Within HSE06 ΔSCF on r2SCAN geometries, the O atom (of those within 4 Å) whose 1s level changes most at interstitial H (charge -1) in amorphous Ga-Zn-O with Ga:Zn = 2:1 (remark: not checked against measurements; a learned potential made the glass; without the cell's charged background, about 0.2 eV higher per unit of positive charge; most sites include a lasting rearrangement of the glass; most sites probably have a lower form) is found to have a ΔEB(O 1s) relative to the O average in the defect-free film (mean of 6 sites) of -0.29 eV, an O 1s core-level binding energy shift relative to the O average in the defect-free film (minimum over 6 sites) of -1.13 eV and an O 1s binding energy minus its mean over O atoms in the defect-free film, highest of 6 sites of 0.34 eV. Within HISS, Cl_O in amorphous In-Ga-Zn-O (In:Ga:Zn = 10:1:1) (O site originally coordinated by Ga (1.86 Å) and three In (2.18, 2.24 and 2.28 Å)) (remark: a learned potential made the glass; not checked against measurements; one site in one model; the ion has left its site, so it's more like an interstitial near a neutral vacancy; includes a lasting rearrangement of the glass) is found to have a (−/+) charge transition level below the CBM of -0.20 eV. The reaction Cl* + H* → HCl(g) (recombinative desorption) at the two atoms of one dimer (Si-Cl and Si-H) on otherwise H-covered Si0.5Ge0.5(001)-2×1 (2.46 nm² cell) was studied in r2SCAN+rVV10 (remark: this method missed its lab check on barriers; no saddle was found; one random arrangement of the alloy), where its activation energy Ea equals 3.02 eV. Ni diffusing by the vacancy mechanism in HfN (hafnium nitride) (Fm-3m) (substitutional on the Hf site, paired with V_Hf) was studied in optB86b-vdW on r2SCAN geometries (remark: not checked against measurements; activation energies built on it missed their lab check), where its migration barrier in all three dimensions equals 2.86 eV and its maximum saddle-point energy of the dopant-moving jumps, with the lowest dopant–vacancy pair as zero equals 2.86 eV. Within transition-state theory on rev-vdW-DF2//r2SCAN+rVV10, the reaction SiHCl3(g) → SiHCl2* + Cl* (dissociative adsorption) at the two atoms of one dimer (bare Si and bare Si) on otherwise H-covered Si(001)-2×1, with one Ga atom in the nearest like top site that isn't bonded to the site (no H on Ga, 2.36 nm² cell) (remark: r2SCAN+rVV10 missed its lab check on barriers) is found to have a log10 of the number of barrier crossings per second per free site from the gas at 1 Torr, 400 °C of 2.3, a log10 of the number of barrier crossings per second per free site from the gas at 1 Torr, 600 °C of 2.1, a log10 of the number of barrier crossings per second per free site from the gas at 1 Torr, 800 °C of 2.0, a log10 of the number of barrier crossings per second per free site from the gas at 1 Torr, 1000 °C of 2.0, a log10(k/s⁻¹) from the adsorbed state at 400 °C of 10.3 and a log10(k/s⁻¹) from the adsorbed state at 600 °C of 10.6. Cd on In's site in zinc-blende InP (F-43m) (charge -1, no free-carrier scattering, 1e20 defects/cm³) was studied in PBEsol (partly with r2SCAN force constants) + T-matrix and Boltzmann transport (remark: the same calculation in r2SCAN missed its lab check on dopants that give free carriers; the defect's scattering is probably a little low), where its lattice thermal conductivity κL at 300 K for a boundary mean free path of 20 nm equals 4.19 W/(m·K), its lattice thermal conductivity κL at 300 K for a boundary mean free path of 100 nm equals 10.2 W/(m·K) and its lattice thermal conductivity κL at 300 K for a boundary mean free path of 1000 nm equals 23.2 W/(m·K). an O vacancy with added 2 H near the interface of amorphous Al2O3 on amorphous InGaZn4O7 (0.2 Å into the amorphous InGaZn4O7 from interface 2) was studied in HISS (remark: one site in one model; the passivant doesn't stay bonded at the defect; includes a wider rearrangement of the stack; the same calculation in HSE06 missed its lab check), where its Et − Ev (+4/+2), a-InGaZn4O7 equals 2.80 eV. Within r2SCAN+rVV10, polar o-ZrO2 with 6.25% of the cations replaced by Ti (ε = 0% (biaxial), (111) film, Zr30Ti2O64 SQS supercell, uniform P reversal along the tetragonal-mediated path) is found to have a mean anion displacement relative to the cations of 0.561 Å and a path-averaged effective charge of an anion of -1.97 e. Within r2SCAN+rVV10//rev-vdW-DF2, N(CH3)2-covered Sc/Si-terminated ScSi(010) (c < a < b setting) (cell cross-section 1.16 nm^2) (remark: not checked against measurements; the surface itself rearranges; a forced packing, past saturation; the program warned about an electronic state) is found to have an average formation energy ΔE_form per adsorbed species at 6.9 adsorbates/nm², with gaseous CH4, NH3 and H2 as references of 1.79 eV. C at the Σ3 (112)[1-10] symmetric tilt grain boundary in fcc Rh (one solute atom per 0.71 nm²) was studied in PBEsol (remark: only its sign in r2SCAN was checked against measurements), where its Rice-Wang strengthening energy per solute atom (positive = strengthening, negative = embrittling), solute in its most stable site on either fracture surface equals -0.62 eV. Within collision-limit rate theory on PBE0-D3(BJ)//ωB97X-D3(BJ), the gas-phase formation of CuH and SiH3SiH2I from CuI and Si2H6 via ligand exchange (remark: not checked against measurements; no saddle was found, and the real rate may be far lower) is found to have a log10 k∞ at 100 °C (upper limit, k∞ in cm³ molecule⁻¹ s⁻¹) of -20.5, a log10 k∞ at 200 °C (upper limit, k∞ in cm³ molecule⁻¹ s⁻¹) of -18.1, a log10 k∞ at 300 °C (upper limit, k∞ in cm³ molecule⁻¹ s⁻¹) of -16.5 and a log10 k∞ at 400 °C (upper limit, k∞ in cm³ molecule⁻¹ s⁻¹) of -15.4. C2H4* → CH2CH* + H* on the Si-terminated CoSi2(111) surface was studied in harmonic transition-state theory on RPBE//rev-vdW-DF2, where its log10 kf(200 °C) in s⁻¹ equals 4.0, its log10 kf(300 °C) in s⁻¹ equals 5.5, its log10 kf(400 °C) in s⁻¹ equals 6.6, its common logarithm of the rate constant of the back reaction in s⁻¹ per site, at 300 °C and unit coverages equals 3.6 and its log10 of the reaction probability per gas-surface collision at 300 °C equals -11.0. Within r2SCAN, Fe3Al2Si4 (iron aluminum silicide) (Cmcm) (r2SCAN-relaxed structure, a < c < b) is found to have a ⟨vF⟩ of 5.55 ×10⁵ m/s. Within PBEsol, polar orthorhombic (Pca21) ZrO2 with Ba on 3.12% of the cation sites and compensating vacancies on 1.56% of the O sites ((111) film at +1% biaxial strain, one quasi-random Zr31BaO63 cell, uniform polarization reversal with the polar and spacer layers swapping roles) (remark: the same calculation in r2SCAN+rVV10 missed its lab check; real films switch at far lower fields) is found to have a theoretical intrinsic coercivity from the steepest slope of the polarization-reversal path, forward of 8.2 MV/cm and an intrinsic Ec from the steepest slope of the path (backward) of 7.7 MV/cm. Within r2SCAN+rVV10, the reaction O-[C3H9Si]* + MoO2Cl2 → O-MoOCl2(O[C3H9Si])* at a full inhibitor layer of (dimethylamino)trimethylsilane (bound by SiMe3(NMe2) + H* → SiC3H9* + C2H7N; 2.5 per nm²), less one molecule per cell, on amorphous Si2N2O with surface coverages of 1.7 nm⁻² for NH2, 3.4 nm⁻² for OH and 3.4 nm⁻² for NH (simulation cell cross-section 1.18 nm²) (remark: not checked against measurements; an unconfirmed saddle; its edge-sharing tetrahedra may be unusually reactive; one patch of a glass that a learned potential made; the slab has a lower form) is found to have a transition-state level, with the zero of energy at the separated reactants of 1.03 eV and an activation energy from the adsorbed state of 2.20 eV. Within transition-state theory on r2SCAN+rVV10, the reaction O-[C4H12NSi]* + Ti(NMe2)4 → O-Ti(NMe2)3* + [C4H12NSi]NMe2 (Ti(NMe2)4 = tetrakis(dimethylamido)titanium) at a full inhibitor layer of bis(dimethylamino)dimethylsilane (bound by SiMe2(NMe2)2 + H* → SiC4H12N* + C2H7N; 2.1 per nm²), less one molecule per cell, on amorphous SiO2 surface with an OH density of 4.1 nm⁻² (at a gas pressure of 10 Pa, in a 1.45 nm² simulation cell) (remark: not checked against measurements; a higher saddle may lie on the way; an unconfirmed saddle; one patch of a glass that a learned potential made; the reference layer relaxed to a lower form; the slab has a lower form; with estimated vibrations) is found to have a log10 of the site-normalised net rate (s⁻¹) at 150 °C, parallel reactions not considered of -12.3, a log10 of the site-normalised net rate (s⁻¹) at 250 °C, parallel reactions not considered of -10.6 and a log10 of the site-normalised net rate (s⁻¹) at 350 °C, parallel reactions not considered of -9.3.